DFT results

Compound; Space group; Case; Method; Remark; Result
C15 NbCo₂; -; +3% (001) biaxial strain, out-of-plane dimension fixed; r2SCAN meta-GGA; -; lowest optical phonon at the zone centre (negative if imaginary) -79.67 cm⁻¹
YbNi₂Si₂; I4/mmm; +1.5% (100) biaxial strain, out-of-plane dimension fixed; DFT (PBEsol); -; "density of states within about 0.2 eV of the Fermi level 1.438 states/eV per atom; energy relative to the unstrained cell 6.030 meV/atom; mean in-plane stress, positive in tension 4.357 GPa"
Ba₂Ag₅LaSe₅S; Cm; -; r2SCAN meta-GGA; -; static dielectric constant 14.5
LiGaSeS; I2₁2₁2₁; -; DFT (PBEsol); -; volume 21.3 Å³ per atom
In₅GaN₆; P31m; -; r2SCAN meta-GGA; -; "lattice constant a 6.038 Å; lattice constant c 5.626 Å; density 6.805 g/cm³; mean distance to the nearest neighbour 2.070 Å"
CoFBr; P2₁/m; constrained to the CoFCl lattice; HSE06 hybrid DFT; -; largest spin moment on one atom 2.708 μB
Mg2PtO4; Cmmm; -; DFT-LDA; doubtful: it includes the strain energy of another functional's geometry; formation energy -2.11 eV per atom
Pb3InO; Pm-3m; -; r2SCAN meta-GGA; without LO-TO splitting; highest zone-center phonon frequency 69 cm⁻¹
La2Ir2Zn; Immm; -; DFT (PBEsol); -; "lowest optical phonon at the zone centre (negative if imaginary) 67.23 cm⁻¹; electron-phonon coupling constant λ 0.837; electrons' mean free path at 300 K 3.103 nm"
Ge₃C; C2/m; -; GFN1-xTB (tight binding); without LO-TO splitting; highest zone-center phonon frequency 518 cm⁻¹
ZrNbN2; P4/mmm; -; HSE12s; -; volume 11.1 Å³ per atom
Li₃AsO₄ (lithium arsenate); I-42m; -; AM05; -; volume 10.8 Å³ per atom
YScIn₂N₄; P4mm; -; LC-ωPBE; -; calculated smallest direct gap 6.559 eV
B19 TiAu martensite; -; +1% (001) biaxial strain; PET-OMat-S (machine-learned potential); without LO-TO splitting; highest zone-center phonon frequency 193 cm⁻¹
Li₂NaTaS₄; P-42m; -; HSE06 hybrid DFT; -; calculated smallest direct gap 4.279 eV
KAuTe; F-43m; -; RPA@r2SCAN; doubtful: it includes the strain energy of another functional's geometry; formation energy -0.43 eV per atom
AgInSnS₄; I-4; -; r2SCAN+SOC; -; formation energy -0.53 eV per atom
LaAl₂GaN₄; Pmm2; -; DFT (PBEsol); -; calculated band gap 0.87 eV
CsPbBr₂Cl; Cmc2₁; -; HSE06 hybrid DFT; -; "density 4.652 g/cm³; mean distance to the nearest neighbour 3.115 Å; lattice constant a 4.453 Å; lattice constant b 14.88 Å; lattice constant c 11.53 Å; mean distance from Br to its 2 nearest neighbours 3.039 Å"
CoPtF₆; R-3; -; TASK; -; net magnetic moment 0.38 μB per atom
YScInN₃; I4mm; +1.6% (001) biaxial strain; HSE06 hybrid DFT; -; calculated smallest direct gap 1.798 eV
La₂CdSi₂; Immm; -; PET-OMAD-S (machine-learned potential); -; lowest optical phonon at the zone centre (negative if imaginary) 70.02 cm⁻¹
K₃ScCl₆; R-3; -; HSE06 hybrid DFT; -; "lattice constant a 7.727 Å; lattice constant c 18.09 Å; density 1.997 g/cm³; mean distance to the nearest neighbour 2.692 Å; mean distance from K to its 6 nearest neighbours 3.191 Å"
KInRuH6; P312; -; r2SCAN meta-GGA; doubtful; hole mass (harmonic mean over directions) 4.036 m_e